According to r²SCAN+U, CsRbNpO4 (I4mm) has an electrons per atom (filled shells, Np 5f) of 3.6, a band centre from the valence band top (filled shells, Np 5f) of -1.44 eV, an electrons per atom (filled shells, O 2p) of 4.7 and a band centre from the valence band top (filled shells, O 2p) of -2.06 eV.